DFT results

Q: What does ωB97M-V//ωB97X-D3(BJ) give for the gas-phase dissociation SnMe2(vinyl)⁻ → SnMe2 + C2H3⁻ (remark: not checked against measurements)?
A: The 0 K dissociation energy is 3.01 eV.

Task: estimate the ωB97M-V//ωB97X-D3(BJ) result for RuOCl₂⁻(g) → RuCl₂(g) + O⁻(g) (remark: not checked against measurements; unsure, as CCSD(T) disagrees).
Answer: 0 K dissociation energy 5.68 eV

Task: estimate the ωB97M-V//ωB97X-D3(BJ) result for the WO₂F⁺ + F dissociation pathway of isolated WO₂F₂⁺ (remark: not checked against measurements).
Answer: 0 K dissociation energy 3.99 eV

Q: What does ωB97M-V//ωB97X-D3(BJ) give for the gas-phase dissociation InH3(py)⁻ → InH3⁻ + pyridine (py: pyridine) (remark: not checked against measurements)?
A: The 0 K dissociation energy is 0.87 eV.

Q: What does ωB97M-V//ωB97X-D3(BJ) give for the gas-phase dissociation PbF⁻ → Pb + F⁻ (remark: not checked against measurements; an atom's spin-orbit lowering may be too small)?
A: The 0 K dissociation energy is 1.71 eV.

Q: What does ωB97M-V//ωB97X-D3(BJ) give for the AlF(NH₂)⁺ + F dissociation pathway of isolated AlF₂(NH₂)⁺ (remark: not checked against measurements)?
A: The 0 K dissociation energy is 4.08 eV.

Q: What does ωB97M-V//ωB97X-D3(BJ) give for Ga(SiCl₃)Cl₂⁻(g) → Ga(SiCl₃)Cl(g) + Cl⁻(g) (remark: not checked against measurements)?
A: The 0 K dissociation energy is 2.68 eV.

Q: What does ωB97M-V//ωB97X-D3(BJ) give for F atom loss from the rearranged gas-phase NbF₅(OH₂)⁺ ion to give NbF₄(OH₂)⁺ (remark: not checked against measurements)?
A: The 0 K dissociation energy is 0.97 eV.

Q: What does ωB97M-V//ωB97X-D3(BJ) give for the gas-phase dissociation C6F5⁺ → C6F4⁺ (SMILES Fc1c#cc(F)c(F)c1F) + F (parent molecule: pentafluorophenyl radical) (remark: not checked against measurements; a ground state's spin is unsure; spin-contaminated)?
A: The 0 K dissociation energy is 4.05 eV.

Q: What does ωB97M-V//ωB97X-D3(BJ) give for the gas-phase dissociation TiF4(OH2)⁻ (in loosely held pieces) → TiF3(OH2)⁻ (as loosely held pieces) + F (remark: not checked against measurements; a ground state's spin is unsure)?
A: The 0 K dissociation energy is 6.35 eV.

Q: What does ωB97M-V//ωB97X-D3(BJ) give for S₂F₂⁻(g) → SSF(g) + F⁻(g) (parent molecule: disulfur difluoride) (remark: not checked against measurements)?
A: The 0 K dissociation energy is 1.09 eV.

Task: estimate the ωB97M-V//ωB97X-D3(BJ) result for the gas-phase dissociation SiCl2(NMe3)⁺ → SiCl2 + NMe3⁺ (remark: not checked against measurements).
Answer: 0 K dissociation energy 1.46 eV